Computed values

1. HfSnPtSe3S3 in P1, No. 1: r²SCANh (remark: doubtful: it includes the strain energy of another functional's geometry) energy of mixing from HfSnPtS6 and HfSnPtSe6 in the P312 structure -0.159 meV/atom
2. HfSnPtSe5S in P1, No. 1: BEEF-vdW (remark: doubtful: the cell and its end members may not have kept one structure) energy of mixing from HfSnPtS6 and HfSnPtSe6 in the P312 structure -5.902 meV/atom